Calculated properties

HSE06 on r2SCAN geometries run on amorphous In-Ga-Zn oxide (In:Ga:Zn = 2:1:3), H atom (of a hydroxyl; nearest O at 0.987 and 1.62 Å; its O has Ga at 1.88 Å (which has 3 O), Ga at 1.96 Å (5 O)) at interstitial H (charge -1; as a hydroxyl; nearest metals Zn at 2.4 Å, Ga at 2.5 Å, Ga at 2.5 Å, Ga at 2.6 Å and Zn at 3.3 Å) (remark: such values missed their lab check, which had only other elements; a learned potential made the glass; metals trap two of the electrons, and in HSE06 such forms are almost never as stable as charge +1; includes a lasting rearrangement of the glass) finished: NQCC C_Q for ²H = 0.216 MHz, quadrupolar asymmetry = 0.10
optB88-vdW//rev-vdW-DF2 run on reaction Ru(CH3)Cp(CO)2* → Ru(CH3)(CO)2* + (Cp)* on Ru(0001) precovered with 7.5 NH per nm², slab area 1.59 × 10⁻¹⁴ cm² per cell (remark: the same calculation in rev-vdW-DF2 missed its lab check on clean surfaces' barriers; the layer has a lower arrangement that the search missed; DFT didn't follow the whole path; an earlier saddle may be higher; the clean surface's value is doubtful; it binds differently on the clean surface) finished: ΔETS relative to the clean surface (gas-phase reference for both) = 1.65 eV